Formula  Symmetry  Theory  Result
BaLa₂P  R3m, rhombohedral  r2SCAN+rVV10  bulk resistivity times mean free path along the axis where the product is largest 464 ×10⁻¹⁶ Ω m²
ScCu₅  P6/mmm, hexagonal  DFT-r2SCAN  volume-normalized absorption cross section of a small nanosphere in water (400–700 nm) 21 μm²/μm³; volume-normalized absorption cross section of a small nanosphere in water (700–1350 nm) 4.2 μm²/μm³
Sr₂CaPd₃Sb₄  P-4m2, tetragonal  r2SCAN+rVV10  interband contribution to ε2 at 0.5 eV 54; interband contribution to ε2 at 0.75 eV 29; interband contribution to ε2 at 1 eV 21; interband contribution to ε2 at 1.25 eV 15; interband contribution to ε2 at 1.5 eV 7.6; interband contribution to ε2 at 2 eV 7.3
Yb2Pd2Cd  P4/mbm  DFT-r2SCAN  D(EF) 0.99 per eV per atom
Au₅In₃  Cmcm, orthorhombic  DFT-r2SCAN  number of electrons in occupied 5d states per Au atom 9.7; occupied Au 5d band centre relative to EF -4.60 eV; number of electrons in occupied 5s states per In atom 1.4; occupied In 5s band centre relative to EF -5.35 eV; number of electrons in occupied 5p states per In atom 2.1; occupied In 5p band centre relative to EF -3.89 eV
Ba4SbS2  Cmcm  r2SCAN+rVV10  bulk-to-shear modulus ratio 1.91; longitudinal sound velocity 3.53 km/s; sound velocity vT (shear mode) 1.96 km/s; mean sound speed 2.18 km/s; Debye temperature 193 K; minimum lattice thermal conductivity κ_min 0.36 W m-1 K-1
FrOsF₆  R-3, rhombohedral  DFT-r2SCAN  energy distance to the next-lowest conduction band with the same spin orientation 0.01 eV; hole density-of-states effective mass 49 m_e; effective density of states in the valence band at 300 K 8.7e+21 cm^-3; energy separation to the next valence band of the same spin 0.00 eV
DyNiZn  P-62m  DFT-r2SCAN  interband contribution to ε2 at 3 eV 12; interband contribution to ε2 at 5 eV 5.8
LaMgIn  P-62m, hexagonal  DFT-r2SCAN  11 component of the elastic stiffness tensor in Voigt notation 83.4 GPa; 12 component of the elastic stiffness tensor in Voigt notation 25.1 GPa; 13 component of the elastic stiffness tensor in Voigt notation 34.3 GPa; 33 component of the elastic stiffness tensor in Voigt notation 91.0 GPa; 44 component of the elastic stiffness tensor in Voigt notation 47.7 GPa
CsNaZrCl6  P-31c  r2SCAN+rVV10  zz component of the Cs electric-field-gradient tensor in its principal axis system -4.38 ×10²¹ V/m²; η of the EFG at Cs 0.00; modulus of the cesium nuclear quadrupole coupling e²Qq/h 0.363 MHz; highest pure quadrupole resonance frequency of cesium 0.078 MHz; zz component of the Na electric-field-gradient tensor in its principal axis system 0.195 ×10²¹ V/m²; η of the EFG at Na 0.00
Ta₆O₁₃(TeO₃)₂  P6₃/m, hexagonal  DFT-HSE06  calculated minimum direct energy gap 4.47 eV; calculated band gap with SOC 4.33 eV; calculated smallest direct gap including spin–orbit coupling (SOC) 4.46 eV
YNi4Sn  F-43m  DFT-r2SCAN  mean Y Bader volume 13.4 Å3; mean Ni Bader volume 13.2 Å3; mean Sn Bader volume 19.3 Å3
Zr₂RuPdSb₂  I-42d, tetragonal  DFT-r2SCAN  number of electrons in occupied 5s states per Sb atom 1.5; occupied Sb 5s band center relative to the valence band maximum -9.90 eV; number of electrons in occupied 5p states per Sb atom 3.6; occupied Sb 5p band center relative to the valence band maximum -3.22 eV
Mg₄AuGe  P4/mmm, tetragonal  DFT-r2SCAN  plasma frequency ωp 5.18 eV; Fermi-surface rms average of vF 8.41 ×10⁵ m/s; ρλ 16.1 ×10⁻¹⁶ Ω m²; minimum plasma energy ħω_p 5.14 eV; largest intraband plasma frequency 5.25 eV; resistivity scaling figure of merit ρλ for the best axis 16.1 ×10⁻¹⁶ Ω m²
Sc₂Zr₄Sn₃N₃  C2/c, monoclinic  DFT-r2SCAN  atomic volume 17.2 Å3/atom
C18H22CuN4O8S2  P-1  r2SCAN+rVV10  electron effective mass along a direction 21° from [110] 1.8 m_e; electron effective mass along a direction 2° from [1−10] 2.7 m_e